{"formula": "amorphous SiO2 with 2.1 OSiMe3 and 2.1 OH per nm²", "case": "recoil ejection of CH3 from the surface, kick along the outward normal to the group CH3 as a whole, which has 1 C-Si bond to the surface and whose C lies 0.92 Å below the highest atom, 1.45 nm² cell at 0 K", "xc": "r²SCAN", "remark": "a learned potential made the glass", "pre-kick C-Si surface-attachment bond length [Å]": 1.86, "mean C-H bond length within the group (before the kick) [Å]": 1.09, "total QTAIM charge of the group prior to recoil [e]": -0.68, "Bader partial charge on the recoil carbon atom before it is kicked [e]": -0.81, "average Bader charge on the bonded Si neighbours prior to recoil [e]": 2.89}